monoclinic Cu8Ti3 in C2/m | GGA-PBEsol | net magnetization: 0.1 Bohr magnetons per atom
CoNi2 in Immm, (001) surface, 3.7 Å film | r²SCAN | net magnetization: 1.2 Bohr magnetons per atom
monoclinic H2V2O5 in C2/m, (100) surface, t_film = 6.0 Å | r²SCAN+D3(BJ) | net magnetization: 0.2 Bohr magnetons per atom
orthorhombic CrAs2 in Cmc21, (110) surface, t_film = 8.8 Å | r²SCAN | net magnetization: 0.8 Bohr magnetons per atom
trigonal Ni2H in P-3m1 | r²SCAN | net magnetization: 0.2 Bohr magnetons per atom
MgFe4Sn6 in I-42m, (001) surface, 9.5 Å film | BEEF-vdW | net magnetization: 0.8 Bohr magnetons per atom
ZrCoC in P-62m | r²SCAN | net magnetization: 0.4 Bohr magnetons per atom
monoclinic RhNiCu2 in C2/m, (010) surface, t_film = 6.4 Å | GGA-PBEsol | net magnetization: 0.3 Bohr magnetons per atom
NpS in Fm-3m, (001) surface, 8.1 Å film | r²SCAN | net magnetization: 2.1 Bohr magnetons per atom
tetragonal TiFePt2 in I4/mmm, (100) surface, t_film = 7.7 Å | GGA-PBEsol (remark: doubtful) | net magnetization: 0.5 Bohr magnetons per atom
MnBiO4, (110)-oriented film, with a thickness of about 8 Å, orientation given in the ordered crystal's own axes | HSE | net magnetization: 0.3 Bohr magnetons per atom
orthorhombic Co2Pt6Ni in Fmmm, (010) surface, t_film = 5.6 Å | BEEF-vdW | net magnetization: 0.8 Bohr magnetons per atom
CaMnSb2 in P4/nmm, (100) surface, 8.6 Å film | r²SCAN (remark: not the ground state) | net magnetization: 0.8 Bohr magnetons per atom
KRbCo4Se4 in Cmmm | HSE | net magnetization: 1.0 Bohr magnetons per atom
tetragonal MnNi2Zn in I4/mmm, (100) surface, t_film = 5.6 Å | HSE12s | net magnetization: 1.5 Bohr magnetons per atom
tetragonal Co2Ni3 in I4/mmm | GGA-PBEsol (remark: doubtful: it relaxed to a cell whose proportions differ from the given one's by over 8%) | net magnetization: 1.0 Bohr magnetons per atom